| Formula | Symmetry | Case | Theory | Remark | Result |
|---|---|---|---|---|---|
| Ag3Cu3Sn2 | Pmm2, orthorhombic | -1.5% equibiaxial strain in (001) | PBE | - | density of states within about 0.2 eV of the Fermi level 0.282 states/eV per atom |
| HMnO2 | Cmcm, orthorhombic | in the HCoO2 lattice | PBEsol | - | density of states within about 0.2 eV of the Fermi level 0.379 states/eV per atom; spin polarisation near the Fermi level -42.68 %; largest spin moment on one atom 2.098 μB |
| Hf4CN3 | Pm-3m, cubic | - | r2SCAN | - | density of states within about 0.2 eV of the Fermi level 0.248 states/eV per atom; shear modulus (Hill average) 185.8 GPa; Young's modulus (Hill average) 457.4 GPa; elastic constant C11 597.3 GPa; elastic constant C12 126.5 GPa; elastic constant C44 158.5 GPa |
| TaSe2 | - | 2D sheet | r2SCAN | - | density of states within about 0.2 eV of the Fermi level 0.572 states/eV per atom |
| Pb2Si3C3Sn2 | R3m, rhombohedral | - | LDA | - | density of states within about 0.2 eV of the Fermi level 0.315 states/eV per atom |
| Pb2HfNbO6 | P4/mmm | at 5 GPa | LAK | - | density of states within about 0.2 eV of the Fermi level 0.382 states/eV per atom |
| AgBi2 | P6/mmm, hexagonal | - | LAK | - | density of states within about 0.2 eV of the Fermi level 0.428 states/eV per atom; mean Fermi velocity 9.331 10⁵ m/s |
| Mn3Fe3Sn2 | P-6m2 | - | revTPSS | - | density of states within about 0.2 eV of the Fermi level 0.761 states/eV per atom; spin polarisation near the Fermi level 15.10 %; largest spin moment on one atom 1.923 μB |
| IrCu2Al3 | Fmm2, orthorhombic | - | WC | - | density of states within about 0.2 eV of the Fermi level 0.331 states/eV per atom |
| fluorite-type CoSi2 | Fm-3m, cubic | +2% axial strain in the [111] direction | LDA | - | density of states within about 0.2 eV of the Fermi level 0.341 states/eV per atom; mean Fermi velocity 7.448 10⁵ m/s; energy relative to the unstrained cell 3.737 meV/atom; uniaxial stress, positive in tension 4.727 GPa |
| L12 ScPt3 | - | - | PBEsol | - | density of states within about 0.2 eV of the Fermi level 0.704 states/eV per atom; mean Fermi velocity 3.815 10⁵ m/s; shear modulus (Hill average) 107.4 GPa; Young's modulus (Hill average) 278.8 GPa; elastic constant C11 331.2 GPa; elastic constant C12 178.7 GPa |
| rock-salt HfC | Fm-3m, cubic | - | LDA | - | density of states within about 0.2 eV of the Fermi level 0.148 states/eV per atom |
| NiCu2Zn | P4/mmm, tetragonal | -1.5% axial strain in the [001] direction | PBE | - | density of states within about 0.2 eV of the Fermi level 0.291 states/eV per atom; mean Fermi velocity 6.302 10⁵ m/s; energy relative to the unstrained cell 0.972 meV/atom; uniaxial stress, positive in tension -1.620 GPa |
| HfSi2C2Sn | Imm2, orthorhombic | - | r2SCAN | - | density of states within about 0.2 eV of the Fermi level 0.162 states/eV per atom |
| TaMoSe4 | P-6m2, hexagonal | +3% axial strain in the [11-20] direction | rev-vdW-DF2 | - | density of states within about 0.2 eV of the Fermi level 0.440 states/eV per atom |
| Pt2SSeTe2 | Pm, monoclinic | +2% equibiaxial strain in (001) | LDA (VWN) | - | density of states within about 0.2 eV of the Fermi level 0.328 states/eV per atom |
| AuCu3Ge4 | P2/m | - | LDA | - | density of states within about 0.2 eV of the Fermi level 0.343 states/eV per atom |
| TiVSi4 | Amm2, orthorhombic | - | PBE | - | density of states within about 0.2 eV of the Fermi level 0.524 states/eV per atom |
| WMoN2 | P63/mmc | - | r2SCAN | - | density of states within about 0.2 eV of the Fermi level 0.332 states/eV per atom |
| NbMoO5 | Amm2, orthorhombic | - | r2SCAN | - | density of states within about 0.2 eV of the Fermi level 0.143 states/eV per atom; spin polarisation near the Fermi level 56.47 %; largest spin moment on one atom 0.832 μB |
| SrTiNi2Sb2 | R3m, rhombohedral | - | PBE | - | density of states within about 0.2 eV of the Fermi level 0.273 states/eV per atom |
| W3Al | Pm-3n, cubic | - | PBEsol | - | density of states within about 0.2 eV of the Fermi level 0.411 states/eV per atom |
| δ-ZrH2 | - | - | r2SCAN | doubtful: the average over energy may be far from the value at the Fermi level itself, and can even change the other way | density of states within about 0.2 eV of the Fermi level 0.444 states/eV per atom |
| Ti5CN4 | I4/m, tetragonal | -0.8% equibiaxial strain in (001) | r2SCAN | - | density of states within about 0.2 eV of the Fermi level 0.384 states/eV per atom; energy relative to the unstrained cell 2.600 meV/atom; mean in-plane stress, positive in tension -5.225 GPa |
| NbMo | Cmmm, orthorhombic | at 4 gigapascals | PBEsol | - | density of states within about 0.2 eV of the Fermi level 0.616 states/eV per atom; mean Fermi velocity 7.767 10⁵ m/s |
| V2W3C2N3 | Pm, monoclinic | in the Nb2W3C2N3 lattice | LDA | - | density of states within about 0.2 eV of the Fermi level 0.223 states/eV per atom |
| C15 Laves phase BaPd2 | Fd-3m, cubic | - | TPSS | doubtful | density of states within about 0.2 eV of the Fermi level 0.218 states/eV per atom |
| Co2IrSi6 | P-3m1 | - | PBE | - | density of states within about 0.2 eV of the Fermi level 0.323 states/eV per atom |
| Sn2Se3Te | - | 2D sheet, in the W2Se3Te lattice | PBE | - | density of states within about 0.2 eV of the Fermi level 0.353 states/eV per atom |
| YbSi | Cmcm, orthorhombic | +1.6% strain along [100], no Poisson relaxation | PBEsol | - | density of states within about 0.2 eV of the Fermi level 0.403 states/eV per atom; energy relative to the unstrained cell 1.812 meV/atom; uniaxial stress, positive in tension 1.617 GPa |
| HfTiSi2 | Pmc21, orthorhombic | +2.4% strain along [100], no Poisson relaxation | PBEsol | - | density of states within about 0.2 eV of the Fermi level 0.269 states/eV per atom; energy relative to the unstrained cell 6.767 meV/atom; uniaxial stress, positive in tension 6.070 GPa |
| MnFe3 | C2/m, monoclinic | +2% equibiaxial strain in (001) | PBE | doubtful | density of states within about 0.2 eV of the Fermi level 1.359 states/eV per atom; mean Fermi velocity 2.364 10⁵ m/s; spin polarisation near the Fermi level 6.28 %; largest spin moment on one atom 2.065 μB; energy relative to the unstrained cell 7.604 meV/atom; mean in-plane stress, positive in tension 4.989 GPa |